Computed values

1. potassium barium magnesium hydride (K₂Ba₃Mg₂H₁₂) (space group R3̄m): a learned potential, harmonic, on a structure that the potential relaxed and DFT didn't lowest zone-center optical phonon frequency (MLIP, imaginary shown as negative) 30 cm⁻¹, ω_max(Γ) (MLIP, no LO-TO splitting) 1340 cm⁻¹, lowest phonon frequency at cell-doubling wavevectors from a machine-learning potential (negative if imaginary) 27 cm⁻¹, frequency of the most unstable phonon mode with a machine-learned interatomic potential (negative, or 0 if all modes are stable) 0 cm⁻¹, upper limit of the phonon spectrum predicted by an ML potential 1340 cm⁻¹, mean phonon frequency ⟨ω⟩ (MLIP) 559 cm⁻¹
2. NaBa₁₅Sr₇GdAs₁₆ (space group P1): a learned potential, harmonic, on a structure that the potential relaxed and DFT didn't lowest zone-center optical phonon frequency (MLIP, imaginary shown as negative) 22 cm⁻¹, ω_max(Γ) (MLIP, no LO-TO splitting) 180 cm⁻¹, lowest phonon frequency at cell-doubling wavevectors from a machine-learning potential (negative if imaginary) 14 cm⁻¹, frequency of the most unstable phonon mode with a machine-learned interatomic potential (negative, or 0 if all modes are stable) 0 cm⁻¹, upper limit of the phonon spectrum predicted by an ML potential 193 cm⁻¹, mean phonon frequency ⟨ω⟩ (MLIP) 103 cm⁻¹
3. barium tungsten molybdenum oxide (Ba₂₁W₆MoO₄₂) (space group R3̄): a learned potential, harmonic, on a structure that the potential relaxed and DFT didn't lowest zone-center optical phonon frequency (MLIP, imaginary shown as negative) 20 cm⁻¹, ω_max(Γ) (MLIP, no LO-TO splitting) 802 cm⁻¹, lowest phonon frequency at cell-doubling wavevectors from a machine-learning potential (negative if imaginary) -16 cm⁻¹, frequency of the most unstable phonon mode with a machine-learned interatomic potential (negative, or 0 if all modes are stable) -16 cm⁻¹, upper limit of the phonon spectrum predicted by an ML potential 802 cm⁻¹
4. Na₈GdGa₆Ge₅O₂₄(CH₄)(BH₄) (space group P2): a learned potential, harmonic, on a structure that the potential relaxed and DFT didn't lowest zone-center optical phonon frequency (MLIP, imaginary shown as negative) 43 cm⁻¹, ω_max(Γ) (MLIP, no LO-TO splitting) 3111 cm⁻¹, lowest phonon frequency at cell-doubling wavevectors from a machine-learning potential (negative if imaginary) 33 cm⁻¹, frequency of the most unstable phonon mode with a machine-learned interatomic potential (negative, or 0 if all modes are stable) 0 cm⁻¹, upper limit of the phonon spectrum predicted by an ML potential 3111 cm⁻¹, mean phonon frequency ⟨ω⟩ (MLIP) 524 cm⁻¹
5. Ba11BiCu6W6O36 (space group P1), element: Bi: a learned potential, harmonic, on a structure that the potential relaxed and DFT didn't lowest zone-center optical phonon frequency (MLIP, imaginary shown as negative) 42 cm⁻¹, ω_max(Γ) (MLIP, no LO-TO splitting) 851 cm⁻¹, lowest phonon frequency at cell-doubling wavevectors from a machine-learning potential (negative if imaginary) 29 cm⁻¹, frequency of the most unstable phonon mode with a machine-learned interatomic potential (negative, or 0 if all modes are stable) 0 cm⁻¹, upper limit of the phonon spectrum predicted by an ML potential 975 cm⁻¹, mean phonon frequency ⟨ω⟩ (MLIP) 306 cm⁻¹
6. Ba2(O2)(OH)2 (space group C2/m): a learned potential, harmonic, on a structure that the potential relaxed and DFT didn't lowest zone-center optical phonon frequency (MLIP, imaginary shown as negative) 51 cm⁻¹, ω_max(Γ) (MLIP, no LO-TO splitting) 3682 cm⁻¹, lowest phonon frequency at cell-doubling wavevectors from a machine-learning potential (negative if imaginary) -53 cm⁻¹, frequency of the most unstable phonon mode with a machine-learned interatomic potential (negative, or 0 if all modes are stable) -53 cm⁻¹, upper limit of the phonon spectrum predicted by an ML potential 3693 cm⁻¹
7. rhodium niobium sulfide (RhNb₇S₁₆) (space group Pmma): a learned potential, harmonic, on a structure that the potential relaxed and DFT didn't lowest zone-center optical phonon frequency (MLIP, imaginary shown as negative) 35 cm⁻¹, ω_max(Γ) (MLIP, no LO-TO splitting) 419 cm⁻¹, lowest phonon frequency at cell-doubling wavevectors from a machine-learning potential (negative if imaginary) 25 cm⁻¹, frequency of the most unstable phonon mode with a machine-learned interatomic potential (negative, or 0 if all modes are stable) 0 cm⁻¹, upper limit of the phonon spectrum predicted by an ML potential 419 cm⁻¹, mean phonon frequency ⟨ω⟩ (MLIP) 256 cm⁻¹
8. ordered In₀.₅Ga₀.₅AlO₃ (space group C2/c): a learned potential, harmonic, on a structure that the potential relaxed and DFT didn't lowest zone-center optical phonon frequency (MLIP, imaginary shown as negative) 54 cm⁻¹, ω_max(Γ) (MLIP, no LO-TO splitting) 907 cm⁻¹, lowest phonon frequency at cell-doubling wavevectors from a machine-learning potential (negative if imaginary) 61 cm⁻¹, frequency of the most unstable phonon mode with a machine-learned interatomic potential (negative, or 0 if all modes are stable) 0 cm⁻¹, upper limit of the phonon spectrum predicted by an ML potential 944 cm⁻¹, mean phonon frequency ⟨ω⟩ (MLIP) 435 cm⁻¹
9. Ca₇PtGa₁₆Se₁₆S₁₆ (space group P2), element: Pt: a learned potential, harmonic, on a structure that the potential relaxed and DFT didn't lowest zone-center optical phonon frequency (MLIP, imaginary shown as negative) 47 cm⁻¹, ω_max(Γ) (MLIP, no LO-TO splitting) 405 cm⁻¹, lowest phonon frequency at cell-doubling wavevectors from a machine-learning potential (negative if imaginary) 22 cm⁻¹, frequency of the most unstable phonon mode with a machine-learned interatomic potential (negative, or 0 if all modes are stable) 0 cm⁻¹, upper limit of the phonon spectrum predicted by an ML potential 406 cm⁻¹, mean phonon frequency ⟨ω⟩ (MLIP) 189 cm⁻¹
10. RbLaSi2Te2O12 (space group P312): a learned potential, harmonic, on a structure that the potential relaxed and DFT didn't lowest zone-center optical phonon frequency (MLIP, imaginary shown as negative) 69 cm⁻¹, ω_max(Γ) (MLIP, no LO-TO splitting) 837 cm⁻¹, lowest phonon frequency at cell-doubling wavevectors from a machine-learning potential (negative if imaginary) 25 cm⁻¹, frequency of the most unstable phonon mode with a machine-learned interatomic potential (negative, or 0 if all modes are stable) 0 cm⁻¹, upper limit of the phonon spectrum predicted by an ML potential 839 cm⁻¹, mean phonon frequency ⟨ω⟩ (MLIP) 441 cm⁻¹
11. titanium tantalum oxide (Ti₂₄Ta₂O₅₃) (space group C2): a learned potential, harmonic, on a structure that the potential relaxed and DFT didn't lowest zone-center optical phonon frequency (MLIP, imaginary shown as negative) 89 cm⁻¹, ω_max(Γ) (MLIP, no LO-TO splitting) 852 cm⁻¹, lowest phonon frequency at cell-doubling wavevectors from a machine-learning potential (negative if imaginary) 58 cm⁻¹, frequency of the most unstable phonon mode with a machine-learned interatomic potential (negative, or 0 if all modes are stable) 0 cm⁻¹, upper limit of the phonon spectrum predicted by an ML potential 893 cm⁻¹, mean phonon frequency ⟨ω⟩ (MLIP) 401 cm⁻¹
12. GdSn22SbO48 (space group Cmm2): a learned potential, harmonic, on a structure that the potential relaxed and DFT didn't lowest zone-center optical phonon frequency (MLIP, imaginary shown as negative) 45 cm⁻¹, ω_max(Γ) (MLIP, no LO-TO splitting) 808 cm⁻¹, lowest phonon frequency at cell-doubling wavevectors from a machine-learning potential (negative if imaginary) 39 cm⁻¹, frequency of the most unstable phonon mode with a machine-learned interatomic potential (negative, or 0 if all modes are stable) 0 cm⁻¹, upper limit of the phonon spectrum predicted by an ML potential 811 cm⁻¹, mean phonon frequency ⟨ω⟩ (MLIP) 395 cm⁻¹
13. WB₆O₁₂ (space group R3̄): a learned potential, harmonic, on a structure that the potential relaxed and DFT didn't lowest zone-center optical phonon frequency (MLIP, imaginary shown as negative) 91 cm⁻¹, ω_max(Γ) (MLIP, no LO-TO splitting) 1469 cm⁻¹, lowest phonon frequency at cell-doubling wavevectors from a machine-learning potential (negative if imaginary) 50 cm⁻¹, frequency of the most unstable phonon mode with a machine-learned interatomic potential (negative, or 0 if all modes are stable) 0 cm⁻¹, upper limit of the phonon spectrum predicted by an ML potential 1585 cm⁻¹, mean phonon frequency ⟨ω⟩ (MLIP) 645 cm⁻¹
14. K17CuC18O18N18 (space group C2): a learned potential, harmonic, on a structure that the potential relaxed and DFT didn't lowest zone-center optical phonon frequency (MLIP, imaginary shown as negative) 49 cm⁻¹, ω_max(Γ) (MLIP, no LO-TO splitting) 1599 cm⁻¹, lowest phonon frequency at cell-doubling wavevectors from a machine-learning potential (negative if imaginary) 30 cm⁻¹, frequency of the most unstable phonon mode with a machine-learned interatomic potential (negative, or 0 if all modes are stable) 0 cm⁻¹, upper limit of the phonon spectrum predicted by an ML potential 1601 cm⁻¹, mean phonon frequency ⟨ω⟩ (MLIP) 580 cm⁻¹
15. In₃₂Sn₇TeS₃₂ (space group R3): a learned potential, harmonic, on a structure that the potential relaxed and DFT didn't lowest zone-center optical phonon frequency (MLIP, imaginary shown as negative) 27 cm⁻¹, ω_max(Γ) (MLIP, no LO-TO splitting) 345 cm⁻¹, lowest phonon frequency at cell-doubling wavevectors from a machine-learning potential (negative if imaginary) 19 cm⁻¹, frequency of the most unstable phonon mode with a machine-learned interatomic potential (negative, or 0 if all modes are stable) 0 cm⁻¹, upper limit of the phonon spectrum predicted by an ML potential 349 cm⁻¹, mean phonon frequency ⟨ω⟩ (MLIP) 176 cm⁻¹
16. CuNb7S16 (space group Pmma): a learned potential, harmonic, on a structure that the potential relaxed and DFT didn't lowest zone-center optical phonon frequency (MLIP, imaginary shown as negative) -118 cm⁻¹, ω_max(Γ) (MLIP, no LO-TO splitting) 408 cm⁻¹, lowest phonon frequency at cell-doubling wavevectors from a machine-learning potential (negative if imaginary) -118 cm⁻¹, frequency of the most unstable phonon mode with a machine-learned interatomic potential (negative, or 0 if all modes are stable) -118 cm⁻¹, upper limit of the phonon spectrum predicted by an ML potential 408 cm⁻¹
17. sodium zinc tin arsenide (Na₂Zn₇Sn₂As₈) (space group P4̄m2): a learned potential, harmonic, on a structure that the potential relaxed and DFT didn't lowest zone-center optical phonon frequency (MLIP, imaginary shown as negative) 27 cm⁻¹, ω_max(Γ) (MLIP, no LO-TO splitting) 256 cm⁻¹, lowest phonon frequency at cell-doubling wavevectors from a machine-learning potential (negative if imaginary) 15 cm⁻¹, frequency of the most unstable phonon mode with a machine-learned interatomic potential (negative, or 0 if all modes are stable) 0 cm⁻¹, upper limit of the phonon spectrum predicted by an ML potential 261 cm⁻¹, mean phonon frequency ⟨ω⟩ (MLIP) 150 cm⁻¹
18. Zr2AsN2 (space group P-3m1): a learned potential, harmonic, on a structure that the potential relaxed and DFT didn't lowest zone-center optical phonon frequency (MLIP, imaginary shown as negative) 125 cm⁻¹, ω_max(Γ) (MLIP, no LO-TO splitting) 608 cm⁻¹, lowest phonon frequency at cell-doubling wavevectors from a machine-learning potential (negative if imaginary) 68 cm⁻¹, frequency of the most unstable phonon mode with a machine-learned interatomic potential (negative, or 0 if all modes are stable) 0 cm⁻¹, upper limit of the phonon spectrum predicted by an ML potential 706 cm⁻¹, mean phonon frequency ⟨ω⟩ (MLIP) 320 cm⁻¹
19. bismuth aluminum oxide (Bi₃AlO₆) (space group Cmc2₁): a learned potential, harmonic, on a structure that the potential relaxed and DFT didn't lowest zone-center optical phonon frequency (MLIP, imaginary shown as negative) -111 cm⁻¹, ω_max(Γ) (MLIP, no LO-TO splitting) 766 cm⁻¹, lowest phonon frequency at cell-doubling wavevectors from a machine-learning potential (negative if imaginary) -47 cm⁻¹, frequency of the most unstable phonon mode with a machine-learned interatomic potential (negative, or 0 if all modes are stable) -111 cm⁻¹, upper limit of the phonon spectrum predicted by an ML potential 825 cm⁻¹
20. sodium strontium niobium oxide (Na₃Sr₂NbO₆) (space group Fddd): a learned potential, harmonic, on a structure that the potential relaxed and DFT didn't lowest zone-center optical phonon frequency (MLIP, imaginary shown as negative) 75 cm⁻¹, ω_max(Γ) (MLIP, no LO-TO splitting) 654 cm⁻¹, lowest phonon frequency at cell-doubling wavevectors from a machine-learning potential (negative if imaginary) 39 cm⁻¹, frequency of the most unstable phonon mode with a machine-learned interatomic potential (negative, or 0 if all modes are stable) 0 cm⁻¹, upper limit of the phonon spectrum predicted by an ML potential 659 cm⁻¹, mean phonon frequency ⟨ω⟩ (MLIP) 290 cm⁻¹
21. Sr7Mg5Cd12As16 (space group Cm), element: Mg: a learned potential, harmonic, on a structure that the potential relaxed and DFT didn't lowest zone-center optical phonon frequency (MLIP, imaginary shown as negative) 20 cm⁻¹, ω_max(Γ) (MLIP, no LO-TO splitting) 279 cm⁻¹, lowest phonon frequency at cell-doubling wavevectors from a machine-learning potential (negative if imaginary) 20 cm⁻¹, frequency of the most unstable phonon mode with a machine-learned interatomic potential (negative, or 0 if all modes are stable) 0 cm⁻¹, upper limit of the phonon spectrum predicted by an ML potential 284 cm⁻¹, mean phonon frequency ⟨ω⟩ (MLIP) 135 cm⁻¹
22. silver chloride (Ag₃Cl₄) (space group R3̄m): a learned potential, harmonic, on a structure that the potential relaxed and DFT didn't lowest zone-center optical phonon frequency (MLIP, imaginary shown as negative) -87 cm⁻¹, ω_max(Γ) (MLIP, no LO-TO splitting) 200 cm⁻¹, lowest phonon frequency at cell-doubling wavevectors from a machine-learning potential (negative if imaginary) -88 cm⁻¹, frequency of the most unstable phonon mode with a machine-learned interatomic potential (negative, or 0 if all modes are stable) -92 cm⁻¹, upper limit of the phonon spectrum predicted by an ML potential 218 cm⁻¹
23. GdCuGe24Si32P5H (space group P1), element: Gd: a learned potential, harmonic, on a structure that the potential relaxed and DFT didn't lowest zone-center optical phonon frequency (MLIP, imaginary shown as negative) 51 cm⁻¹, ω_max(Γ) (MLIP, no LO-TO splitting) 1994 cm⁻¹, lowest phonon frequency at cell-doubling wavevectors from a machine-learning potential (negative if imaginary) 43 cm⁻¹, frequency of the most unstable phonon mode with a machine-learned interatomic potential (negative, or 0 if all modes are stable) 0 cm⁻¹, upper limit of the phonon spectrum predicted by an ML potential 1995 cm⁻¹, mean phonon frequency ⟨ω⟩ (MLIP) 287 cm⁻¹